formula; space group; case; method; result; observed
orthorhombic HgMgSeTe; No. 25; on the lattice of CdHgSeTe; HSE06; calculated direct band gap 0.990 eV; -
hcp cobalt metal; No. 194; +1.6% biaxial strain in the (0001) plane, other dimensions held; GGA-PBEsol; net magnetic moment μ 1.62 μB/atom; unstrained Co (hcp, P63/mmc): saturation moment per atom = 1.715 μB (0 K)